DFT results

Within DFT (r2SCAN), Ba2H3Cl (P-3m1) is found to have an average Ba Bader charge of 1.47 e, an average H Bader charge of -0.70 e and an average Cl Bader charge of -0.84 e.
Mg3Ir4Si (I4/mmm) was studied in DFT (r2SCAN), where its ε2^inter(3 eV) equals 12 and its ε2^inter(5 eV) equals 6.3.
Within r2SCAN+rVV10, BaP2 (Pc) is found to have a CBM effective mass of 0.55 m_0.
Within DFT (r2SCAN), Zr6VTe2 (P-62m) is found to have an average volume per atom of 22 A^3/atom.
Within r2SCAN+rVV10, ordered Rb0.375K0.625Br (R-3m) is found to have a nearest-neighbour K–Br distance of 3.27 angstrom and a nearest-neighbour Rb–Br distance of 3.39 angstrom.
Within DFT (r2SCAN), BaOs2O6 (P-31m) is found to have an E_hull of 36 meV atom⁻¹, an energy of cohesion of 5.59 eV/atom, a calculated density of 7.43 g cm⁻³ and an E_form (SOC) of -1.674 eV/atom.
Within r2SCAN+rVV10, C12H14BiBr5N2 (P21/c) is found to have a magnitude of e²qQ/h at the Bi site of 273 MHz and a highest zero-field quadrupole resonance frequency of the Bi nuclei of 45.3 MHz.
Within DFT (r2SCAN), LaCuAl4 (Cmcm) is found to have an average volume per atom of 19 A^3/atom.